Simulation summary

crystal & space group & system & functional & remark & result \\
\hline
alpha-cristobalite SiO$_2$ (101) surface carrying 4.9 × 10¹⁴ single silanols/cm² & - & band of the bend of CH bonded to two C and Ru (the 5th highest in wavenumber of 6 such; 2 modes per cell) at the reacting site before the step O-Ru(C5H5)(CO)2* + H2O → O-Ru(OH)(CO)2* + CpH (earlier: RuCpEt(CO)2 binds at O-H and loses Et as C2H6), slab model with a cell area of 1.6 nm² & r²SCAN+rVV10 & such values missed their lab check in r2SCAN+rVV10 & ω$_{harm}$ (intensity-weighted mean) 949 cm^-1; harmonic wavenumber ν̃ of the deuterated analogue (D instead of H) 770 cm^-1 \\
zinc-blende AlAs & F-43m & Be on Al's site next to Te on As's site, charge 0, atom: Be with 3 As at 2.27 Å and 1 Te at 2.54 Å, part of the defect & r²SCAN & - & ground-state partial charge on beryllium from Bader analysis 1.53 e \\
ordered Hf$_{0.5}$Zr$_{0.5}$O$_2$ & Pc & (La$_{Zr}$–V$_{O}$) defect complex, polar orthorhombic phase, Hf and Zr in alternate (001) planes, charge 0, spin 1/2, on the O site with 1 Hf and 2 Zr at a mean 2.11 Å, about C1 symmetry, nucleus: O with 2 Zr at 2.11 to 2.34 Å and 2 Hf at 2.16 to 2.20 Å, 2.2 Å from the atom with the most spin & HSE06 & - & ¹⁷O principal hyperfine coupling constant (smallest in magnitude) -9.20 MHz; principal component of A(¹⁷O) with the second-largest magnitude -9.43 MHz; oxygen-17 hyperfine interaction tensor eigenvalue farthest from zero -25.1 MHz; A$_{iso}$^core(¹⁷O) 3.40 MHz \\
amorphous In-Ga mixed oxide with a molar In-to-Ga ratio of 3:1 & - & O atom (bonded to 4 In; 3.75 Å from the defect) at an O vacancy (charge +2; the missing O was bonded to 4 In; nearest metals In at 2.2 Å, In at 2.4 Å, In at 2.7 Å, In at 2.7 Å and In at 3.3 Å) & HSE06 on r²SCAN geometries & such values missed their lab check; a learned potential made the glass; includes a lasting rearrangement of the glass & ¹⁷O quadrupolar coupling constant C_Q -2.75 MHz \\
4H-carborundum & - & Ir$_{i}$, 4H polytype, charge 0, spin 1/2, about C1 symmetry, nucleus: C with 4 Si at 1.82 to 2.06 Å and 1 Ir at 2.15 Å, 3.36 Å from the atom with the most spin & HSE06 & - & ¹³C hyperfine A-tensor eigenvalue closest to zero -4.71 MHz; middle principal component of the carbon-13 HFC tensor (ordered by magnitude) -5.52 MHz; largest-magnitude principal value of the ¹³C hyperfine tensor 13.9 MHz; core polarisation term of the ¹³C isotropic HFCC -6.67 MHz \\
HfO$_2$ (hafnium dioxide) & Pca2$_1$ & (Ti$_{Hf}$–O$_{i}$) defect complex, charge -1, spin 1/2, about C1 symmetry, nucleus: Hf with 7 O at 2.06 to 2.23 Å, 2.06 Å from the atom with the most spin & HSE06 & this charge is never the stable one; the electron may be partly the host's own; the isotropic part lacks core polarization & ¹⁷⁷Hf HFC principal value A$_{ii}$ (lowest in magnitude) -9.69 MHz; intermediate-magnitude principal value of the ¹⁷⁷Hf hyperfine tensor -9.94 MHz; largest-magnitude principal value of the ¹⁷⁷Hf hyperfine tensor -11.1 MHz \\
non-crystalline Y$_2$O$_3$ & - & reaction Y-O + HCl → Y-Cl + H-O of one molecule with one Y-O bond, one bond chosen for a low-lying TS, d(Y–O) = 2.32 Å, ∠Y–O–Y = 96° and 131° from this bond, 6 O on the attacked Y, 3 Y on the leaving O & r²SCAN on r²SCAN+rVV10 geometries & the same calculation in r2SCAN+rVV10 missed its lab check on reaction energies; a learned potential made the glass; other bonds change too; the search is unsure in glasses with a metal; the molecule falls apart with no barrier & energy of reaction from the separated gas molecule and glass, negative when energetically favored -1.02 eV \\
amorphous InGaZnO$_4$ (a-InGaZnO$_4$) & - & O atom (bonded to 2 Ga and 2 Zn; 3.35 Å from the defect) at an O vacancy with one H 2.7 Å away (charge -1; as H on metal; the missing O was bonded to 1 In and 3 Zn; the metals nearest to the vacant site are In at 1.4 Å, Zn at 2.2 Å, Zn at 2.4 Å, Zn at 3.0 Å and In at 3.2 Å) & r²SCAN & not checked against measurements; a learned potential made the glass; metals trap two of the electrons, and in HSE06 such forms are almost never as stable as charge +1; includes a lasting rearrangement of the glass; without the cell's charged background, about 0.2 eV higher per unit of positive charge; with the core hole its sign may differ & O 1s BE shift (initial state only) vs. mean O BE of the defect-free film -0.13 eV; initial-state chemical shift of the O 1s XPS binding energy from the same atom's defect-free value -0.20 eV \\
an extra Pt atom in amorphous InGaZnO4 & - & charge +4, Fermi level at mid-gap, mean over cells' lowest sites & DD-PBE0 on r²SCAN geometries & not checked against measurements; a learned potential made the glass & solution energy referenced to the isolated Pt atom -4.49 eV \\
hydroxylated α-Al2O3(0001), with 15.3 bridging OH per nm² & - & band of the Hf-O stretch of O bonded to two Al and Hf (mixed with the Al-O stretch of O bonded to two Al and Hf; one mode per cell) at the reacting site after the step O-H* + HfI4 → O-HfI3* + HI, 1.4 nm² cell & rev-vdW-DF2 & the product may have lower forms & average length of the stretching bonds 1.963 Å \\
β-Si$_3$N$_4$(0001) surface terminated with 6.0 F and 6.0 NH per nm² & - & etch step (*N)2SiF2 + Cl(g) → (*N)SiClF2 + *N• (Cl• breaking the Si-N back bond, from the Si side; once the site has reacted with 1 HF; the site also has a dative bond to *NH2), in-plane supercell area: 1.50 nm2 & r²SCAN+rVV10 & the saddle covers only a later part of the step; the saddle may be that of another motion & interatomic Si-Cl distance in the activated complex (bond made by the reaction) 2.08 Å; Si-N separation at the saddle point (bond broken in the reaction) 2.84 Å; lower-bound estimate of the imaginary harmonic frequency at the transition state 31 cm^-1 \\
Mn impurity in a Σ5(001) twist boundary of FCC Ir & - & dopant on Ir site, 2.71 dopant atoms/nm² & LDA + Landauer transport & the same calculation in r2SCAN missed its lab check on pure metals' clean boundaries; what a magnetic solute adds depends strongly on the functional; may not be converged & solute-induced increase in specific grain boundary resistance 0.123 fΩ m²; resistance-area product 0.720 fΩ m²; ⟨R⟩, average electron reflection probability 59.6 %; Landauer–Büttiker conductance per unit area 0.8273 ×10¹⁵ S/m² \\
rutile titania & - & W$_{Ti}$, total magnetization (μB): 1 for q = +1, 2 for q = 0 & DD-r²SCAN & depends on the cell's size; the host also self-traps holes; such values missed their lab check & vertical luminescence energy for valence-band hole capture, initial defect charge 0 2.31 eV \\
monoclinic zirconium oxide & - & (F$_{O}$–Ga$_{Zr}$) defect complex, charge -1, spin 1/2, on the O site with 3 Zr at a mean 2.09 Å, about C1 symmetry, nucleus: O with 3 Zr at 2.08 to 2.18 Å, 2.48 Å from the atom with the most spin & HSE06 & this charge is never the stable one & a$_{iso}$(¹⁷O) -38.8 MHz; anisotropic ¹⁷O hyperfine coupling constant b (A∥ = a + 2b) -3.15 MHz; ¹⁷O quadrupole coupling constant 0.25 MHz; η 0.46; net spin within the atom's Voronoi cell 0.040 electrons; local s-channel spin population (PAW-sphere projection) 0.004 electrons \\
8-formula-unit perovskite CaTiO$_3$ cell containing 2 In in place of Ti and 1 vacant O site & - & most stable configuration found, fully relaxed, P1 symmetry, pseudocubic a ≤ b ≤ c, clamped single-domain values at 0 K & LDA & the same calculation in r2SCAN+rVV10 missed its lab check; the cell is polar, so this may be a frozen ferroelectric's response; r2SCAN+rVV10 overestimates undoped CaTiO3's permittivity & a-axis relative permittivity between −1 and +1 MV/cm 67.0; ΔP$_a$ at E = 1 MV/cm (stiffer polarity) 4.68 μC/cm2; a-axis stored energy density U at 1 MV/cm for the stiffer polarity 2.18 J/cm³; ΔP$_a$ at E = 1 MV/cm (softer polarity) 7.01 μC/cm2; volumetric energy density on charging to 1 MV cm⁻¹ in the dielectrically softer sense along a 3.62 J/cm³ \\
Mo (molybdenum) & Im$\bar{3}$m & defect pair formed by two off-centre F-on-Mo substitutionals, supercell size: 108 sites & RPBE on rescaled r²SCAN geometries & the same calculation in r2SCAN missed its lab check on indium's pairs in Cu and Ag; may include binding to the vacancy beside F; the two sharing one site, which wasn't tried, may be lower; the interaction reaches far, so further shells and periodic images may matter & binding energy of the lowest-energy configuration found (positive = attractive) 1.967 eV \\
wurtzite AlN co-doped with Zn (8.33% of cation sites) and Ti (8.33% of cation sites) & - & (0001) film under +2% biaxial strain, one quasirandom Al$_{40}$Zn$_4$Ti$_4$N$_{48}$ supercell, lowest of the unconstrained polarization-reversal paths found, 48 f.u. reversed & r²SCAN & not checked against measurements & energy barrier to polarisation reversal, ΔE$_b$ 70.3 meV per formula unit \\
the reaction Al(Me-amd)(CH3)2* → Al(Me-amd)(CH3)* + CH3* on Al/Cu-terminated θ-CuAl2(101) & - & Me-amd: N,N'-dimethylacetamidinate & RPBE//rev-vdW-DF2 & this method puts whole depositions too far uphill & energy of reaction with all species adsorbed separately -0.29 eV \\
bare Ni(111) & - & ordered monolayer of the phosphonic acid C8H19O3P (R-PO(OH)2 → RPO3* + H2, R = octyl), 3.21 molecules per nm², 1 per cell & r²SCAN+rVV10 on rev-vdW-DF2 geometries & this kind of calculation missed its lab check; such changes were mostly too negative & ΔWF upon coating -0.81 eV \\
initially clean Al(100) surface with F at a coverage of 0.8 × 10¹⁴ cm⁻² & - & recoil ejection of AlF from the surface, AlF with its shared ligands kicked outward normal to the surface, its Al bonded to 8 surface Al atoms and its F atoms making 1 bonds to surface Al, Al 1.16 Å under the uppermost atom, 1.27 nm², 0 K, one run at 3.124 eV recoil & r²SCAN molecular dynamics & - & normal kinetic energy of AlF at 161.05 fs 0.28 eV \\
cleavage of the Si–O bond in Si(CH$_3$)F$_2$-OSiH$_3$, a molecular model of low-k organosilicate glass, by aqueous HF & - & microsolvated by 3 extra waters, 1 mol/L etchant, associative route & r²SCAN-D4/SMD//B3LYP-D4 & this method missed its lab check; the change with temperature is unreliable & log₁₀(k$_{TST}$/s⁻¹) per bond (80 °C, [etchant] = 1 M) 4.3 \\
Ru(CO)3 adsorbed on Ru(0001) precovered with 7.9 O per nm² & - & 1.02 nm² cell & optB88-vdW//rev-vdW-DF2 & the same calculation in rev-vdW-DF2 missed its lab check on clean surfaces; a ligand is bound by another atom than usual & E$_{ads}$ − E$_{ads}$(clean surface), positive if weaker 1.30 eV \\
bare Pt(111) & - & recoil ejection of Pt from the surface, kick 25° from the outward normal at a random open azimuth to the Pt atom, which has 9 Pt-Pt bonds to the surface and is outermost, 0.80 nm² cell at 0 K, one trajectory after a recoil of 10.52 eV & r²SCAN molecular dynamics & - & Pt restoring force (t = 163.2 fs) 1.70 eV/Å; Pt restoring force (t = 206.59 fs) 0.92 eV/Å; Pt restoring force (t = 263.84 fs) 0.38 eV/Å \\
Cu_6 cluster on the clean GaAs(110) surface & - & putative global minimum, unreacted with the surface & rev-vdW-DF2 & the same calculation in r2SCAN+rVV10 missed its lab check; an atom lies within the surface; the intact adatom is only metastable; a larger cell may hold a lower, longer shape; rests on an intact structure that is metastable against reacting with the surface & binding energy per atom relative to isolated adatoms (positive = bound) 0.69 eV \\
Pca2₁ Hf$_{0.25}$Zr$_{0.75}$O$_2$ with 6.25% Ca on cation sites, compensated by vacancies on 3.12% of O sites & - & at zero stress, single quasirandom Zr$_{23}$Hf$_7$Ca$_2$O$_{62}$ supercell without domain walls, tensor axes: 1 long axis, 3 along P (P = 0 in fluorite) & r²SCAN & not checked against measurements & piezoelectric strain constant d$_{33}$ -1.2 pm/V; piezoelectric strain constant d$_{31}$ -1.8 pm/V; piezoelectric strain constant d$_{32}$ -3.5 pm/V; piezoelectric strain constant d$_{15}$ -3.1 pm/V; piezoelectric strain constant d$_{24}$ 7.5 pm/V; thin-film piezoelectric coefficient d33,f along c, substrate-clamped -2.87 pm/V \\
amorphous Ga-Zn oxide (Ga:Zn = 5:1) & - & O atom (bonded to 3 Ga and 1 Zn; 3.45 Å from the defect) at interstitial H (charge +1; as a hydroxyl; nearest metals Ga at 2.4 Å, Zn at 2.5 Å, Zn at 2.5 Å, Ga at 2.6 Å and Ga at 2.8 Å) & r²SCAN & such values missed their lab check; a learned potential made the glass & ¹⁷O quadrupolar coupling constant C_Q -2.83 MHz; quadrupole asymmetry parameter η 0.63 \\
ZnSe (F-43m) with N on 1.56% of the Se sites (3.4×10²⁰ cm⁻³) & - & periodic array of neutral dopants, at the undoped r2SCAN lattice, no spin-orbit coupling & TASK on r²SCAN geometries & not checked against measurements & E$_V$ − E$_F$ 0.087 eV; E$_{CBM}$ − E$_F$ 2.795 eV \\
reaction Ni(CH2CHCH2)(Cp)* → Ni(CH2CHCH)(Cp)* + H* on Si-terminated NiSi2(111) precovered with 5.2 I per nm² & - & periodic surface cell of 1.15 square nanometres & harmonic transition-state theory on RPBE//rev-vdW-DF2 & the barrier may be too high, as the path starts above the reactants' lowest state; the barrier may be too low, as DFT didn't follow the whole path; may be too fast, as any rise to the separated fragments isn't counted; the reactant is unbound in this method, so this means little & log10 k$_f$(200 °C) in s⁻¹ -1.8; log10 k$_f$(300 °C) in s⁻¹ 0.7; log10 k$_f$(400 °C) in s⁻¹ 2.5 \\
cubic zinc(II) sulfide & - & (V$_{S}$–H$_{i}$) defect complex, charge +1, atom: Zn with 3 S at 2.25 Å, 2.9 Å from the defect & r²SCAN & - & ground-state partial charge on zinc from Bader analysis 0.91 e; change in Zn Bader charge relative to the perfect crystal -0.03 e \\
aqueous cleavage of the In-O bond of In(OH)2(H2O)-OSn(OH)3 (a cluster model of an oxide of In, Ga, Zn or Sn, such as IGZO or ITO) by HF with H3O⁺ & - & 3 extra explicit H2O, [preassociated etchant] = 1 M, via initial coordination of the entering group to the metal & LC-ωPBE-D3(BJ)/SMD//B3LYP-D4 & this method missed its lab check; the change with temperature is unreliable; the metal has fewer neighbors than in many solids, so may react far more easily than its film; the metal may hold too few waters; ωB97M-V's barriers on metals are below measured ones; forms with a further bridge, which can be much lower, were left out & log10(k$_{Eyring}$/s⁻¹) per bond at 80 °C with 1 mol/L pre-associated etchant 5.8 \\
amorphous Ga-Zn mixed oxide with a molar Ga-to-Zn ratio of 1:5 & - & O atom (bonded to 4 Zn; 3.81 Å from the defect) at an O vacancy (charge +2; the missing O was bonded to 1 Ga and 3 Zn; nearest metals Zn at 1.8 Å, Zn at 2.1 Å, Zn at 2.3 Å, Ga at 2.5 Å and Zn at 3.2 Å) & r²SCAN & such values missed their lab check; a learned potential made the glass & ¹⁷O quadrupolar coupling constant C_Q 3.14 MHz; quadrupole asymmetry parameter η 0.19 \\
a single Ti adatom at an A step (with a square microfacet) of Rh(111) & - & - & PBEsol & - & energy at the lower step edge relative to the terrace -0.896 eV \\